DFT results

DFT (PBEsol) predicts that KNaBeGeCl6 [R3] has an electron effective mass of 1.20 electron masses.
DFT (r2SCAN) gives the rubidium beryllium antimonide RbBeSb [P63/mmc] an electron effective mass of 0.38 electron masses.
DFT (r2SCAN) predicts that GeSi2O6 [C222] ((001) in-plane biaxial strain of +1.6%, no out-of-plane cell relaxation) has an electron effective mass of 0.53 electron masses.
OFR2 predicts that SeO3 [Cmcm] has an electron effective mass of 0.75 electron masses.
GFN1-xTB (tight binding) gives B6P5Sb [Cm] (remark: doubtful) an electron effective mass of 0.49 electron masses.
DFT (PBEsol) predicts that the strontium tantalum oxide SrTa4O11 [P6322] (+2% uniaxial deformation along [1-100]) has an electron effective mass of 2.41 electron masses.
DFT (r2SCAN) gives CaCu2S2 [P-3m1] an electron effective mass of 0.22 electron masses.
r2SCAN+D3(BJ) gives Sb8Se5STe6 [Cm] (+3% uniaxial strain along [100], other dimensions held) (remark: doubtful: the result may have an error that comes from the set-up or the analysis) an electron effective mass of 0.18 electron masses.
DFT (r2SCAN) gives SrRhO6Br [P312] (remark: doubtful) an electron effective mass of 1.95 electron masses.
DFT (PBEsol) gives the yttrium tungsten sulfide Y6WS12 [R-3] ((0001) in-plane biaxial strain of -1.6%) an electron effective mass of 0.64 electron masses.
DFT (PBEsol) predicts that CsLuCl2Br2 [R3m] (remark: doubtful) has an electron effective mass of 1.50 electron masses.
MS1 gives Hf2RuPdP2 [P-4m2] an electron effective mass of 0.38 electron masses.
TASK predicts that AuBiO2 [P63/mmc] has an electron effective mass of 0.48 electron masses.
rev-vdW-DF2 gives ZrTeSe4 [C2/m] ((100) in-plane biaxial strain of +3%, no out-of-plane cell relaxation) an electron effective mass of 0.11 electron masses.
hybrid DFT (HSE06) predicts that the zirconium molybdenum tungsten oxide ZrMoWO8 [Cm] (+1.5% uniaxial deformation along [010]) has an electron effective mass of 0.85 electron masses.
GLLB-SC predicts that ordered BaCl1.5Br0.5 [P-3m1] has an electron effective mass of 0.48 electron masses.
DFT (r2SCAN) gives In2TiBr2I4 [C2/m] (cell parameters taken from In2ZrBr2I4) an electron effective mass of 1.54 electron masses.
r2SCAN-L gives ordered CaI1.5Br0.5 [P-3m1] (remark: doubtful) an electron effective mass of 0.46 electron masses.
mBJ predicts that ScAgO2 [P63/mmc] (on the lattice of LuAgO2) has an electron effective mass of 0.67 electron masses.
DFT (r2SCAN) predicts that the calcium indium cadmium chloride CaIn2CdCl6 [R3] (remark: doubtful) has an electron effective mass of 0.95 electron masses.
DFT (r2SCAN) predicts that ordered Ag2HgSi0.5Ge0.5Se2Te2 [C2] has an electron effective mass of 0.06 electron masses.
hybrid DFT (HSE06) gives ordered K1.5Rb1.5H2Cl [C2] an electron effective mass of 0.62 electron masses.
GLLB-SC gives chalcopyrite AgGaS2 [I-42d] an electron effective mass of 0.18 electron masses.
DFT-LDA gives Cs3Cl2Br [P-6m2] (-0.8% uniaxial deformation along [0001]) an electron effective mass of 0.53 electron masses.
r2SCAN+SOC predicts that ordered K0.5Rb2.5AgBr2 [C2/m] has an electron effective mass of 0.69 electron masses.
rev-vdW-DF2 gives stibnite Sb2S3 [Pnma] (-1.5% uniaxial deformation along [001]) an electron effective mass of 0.44 electron masses.
r2SCAN+D3(BJ) predicts that C6H4F4Br2N2 [P-1] (remark: doubtful) has an electron effective mass of 5.62 electron masses.
AM05 gives Ca3GeO5 [P-43m] (on the lattice of Sr3GeO5) an electron effective mass of 0.40 electron masses.
GLLB-SC predicts that CH3Cl3Sn [Pnma] (shear strain of +2.4% between the [001] and [010] directions) has an electron effective mass of 0.87 electron masses.
mTASK gives ordered AlP0.625Sb0.375 [Amm2] (remark: doubtful) an electron effective mass of 0.30 electron masses.
hybrid DFT (HSE06) gives the cadmium sulfide CdS [I-4m2] (cell parameters taken from MnS) an electron effective mass of 0.18 electron masses. Experiment gives unstrained CdS (wurtzite, zincblende) an electron mass of 0.21 m_e (300 K).
DFT (r2SCAN) gives SnSi3O8 [C2] (+4.5% biaxial strain in the (001) plane, other dimensions held) an electron effective mass of 0.78 electron masses.